NbBr5 (P-1) / r2SCAN+rVV10 / n(Nb 4d) per atom summed over filled states: 3.6 / n(Br 4p) per atom summed over filled states: 5.2 / Br 4p-band center vs. VBM (occupied states): -1.81 eV
Ca2Tl2N (P-3m1) / r2SCAN / volume per atom: 23.6 Å³/atom
Co3FeS4 (P-43m) / HSE06 / calculated Eg^dir: 0.98 eV
Sc2Ni2Si (C2/c) / r2SCAN / spectral reflectance R(λ) at 450 nm: 48 % / spectral reflectance R(λ) at 550 nm: 48 % / spectral reflectance R(λ) at 633 nm: 53 % / spectral reflectance R(λ) at 650 nm: 53 %
Sr3ScIrO6 (R-3c) / r2SCAN / bulk modulus B: 125 GPa
TaWSi (Pnma) / r2SCAN / elastic stiffness C11: 380 GPa / elastic stiffness C12: 237 GPa / elastic stiffness C13: 160 GPa / elastic stiffness C22: 314 GPa / elastic stiffness C23: 172 GPa / elastic stiffness C33: 453 GPa
Sr3Pt3Ga (C2/m) / r2SCAN / ρλ along the worst axis: 46.9 ×10⁻¹⁶ Ω m²
SrGa2Sn2 (I4/mmm) / r2SCAN / intraband plasma frequency: 6.61 eV / Fermi velocity vF (rms): 11.7 ×10⁵ m/s / ρ0λ product: 14.2 ×10⁻¹⁶ Ω m² / lowest plasma frequency ωp: 2.52 eV / maximum plasma energy ħω_p: 7.89 eV / figure of merit ρλ along the optimal transport axis: 10.2 ×10⁻¹⁶ Ω m²
Cs2LiScAs2 (Ibam) / r2SCAN+rVV10 shifted to the HSE06 gap / refractive index in the long-wavelength limit: 2.51 / high-frequency dielectric constant ε∞: 6.32 / index of refraction n for 589 nm light: 2.95 / zero-frequency electronic birefringence Δn(0): 0.184 / birefringence at 589 nm: 0.521 / energy at which direct absorption first reaches 1 per micrometre: 2.24 eV
CeAuAl (Pnma) / r2SCAN / main component Vzz of the EFG tensor at Al: 1.21 ×10²¹ V/m² / aluminum electric field gradient (EFG) asymmetry parameter: 0.34 / size of the Al NMR quadrupolar coupling CQ: 4.28 MHz / highest nuclear quadrupole resonance frequency of aluminum: 1.26 MHz
Ba2EuCl7 (P21/c) / r2SCAN+rVV10 / me* along a: 7.9 m_0 / conduction-band effective mass along b: 11 m_0 / out-of-plane (⊥ ab) electron effective mass m*: 49 m_0
Ca3Cu6Ga2 (Im-3m) / r2SCAN / size of the Cu NMR quadrupolar coupling CQ: 28.9 MHz / highest nuclear quadrupole resonance frequency of copper: 14.5 MHz / main component Vzz of the EFG tensor at Ga: 6.56 ×10²¹ V/m² / gallium electric field gradient (EFG) asymmetry parameter: 0.00 / size of the Ga NMR quadrupolar coupling CQ: 27.1 MHz / highest nuclear quadrupole resonance frequency of gallium: 13.6 MHz
Li2Sr3Tl (P-3m1) / r2SCAN / density of states at the Fermi level: 0.72 per eV per atom
Mg2Ta2FeCoIr2 (P-4m2) / r2SCAN / elastic stiffness C11: 319 GPa / elastic stiffness C12: 80.9 GPa / elastic stiffness C13: 127 GPa / elastic stiffness C33: 238 GPa / elastic stiffness C44: 113 GPa / elastic stiffness C66: 59.0 GPa
Ca3CuZn3 (C2/m) / r2SCAN / density of states at the Fermi level: 0.64 per eV per atom
Ta2PtGa3 (P63/mmc) / r2SCAN / size of the Ga NMR quadrupolar coupling CQ: 16.8 MHz / highest nuclear quadrupole resonance frequency of gallium: 9.44 MHz